r2SCAN meta-GGA predicts that Ru1 Te2 (Pa-3, no. 205) has an incompressibility of 120 GPa.

r2SCAN meta-GGA predicts that Ag3 Cr8 Mn1 S16 (R3m, no. 160) has an Ag 4d projected DOS at the Fermi level (states/eV per Ag atom) of 0.26, a Mn 3d projected DOS at the Fermi level (states/eV per Mn atom) of 0.23, a Cr 3d projected DOS at the Fermi level (states/eV per Cr atom) of 0.30 and a S 3p projected DOS at the Fermi level (states/eV per S atom) of 0.36.

r²SCAN+U gives Mn1 O6 Tb2 Zn1 (P21/c, no. 14) an onset of opposite-spin states below the top of the valence band of 0.04 eV and a width of the fully spin-polarized energy window above the CBM of 0.96 eV.

r²SCAN+U+rVV10 gives Ni(NO3)2·4H2O (P-1) a first-neighbor distance r(H–O) of 0.97 Å, a first-neighbor distance r(N–O) of 1.23 Å and a first-neighbor distance r(Ni–O) of 2.04 Å.

r2SCAN meta-GGA predicts that Sc5IrGa2 (I4/mcm) has a R at λ = 450 nm of 43 %, a R at λ = 550 nm of 48 %, a R at λ = 633 nm of 52 % and a R at λ = 650 nm of 53 %.

r2SCAN meta-GGA gives half-Heusler HfPtSn a bulk modulus divided by modulus of rigidity of 2.09, a P-wave velocity V_P of 4.43 km/s, a speed of sound (transverse waves) of 2.40 km/s, a mean sound speed of 2.67 km/s, a T_D of 287 K and a minimum lattice contribution to the thermal conductivity of 0.67 W/(m K).

r²SCAN+rVV10 predicts that Cs2 Se1 Sn1 Te2 (C2/m, no. 12) has an incompressibility of 11 GPa.

r2SCAN meta-GGA gives C1 Er2 Fe2 Si2 (C2/m, no. 12) a band center ε_2p − E_F of occupied C states of -3.87 eV.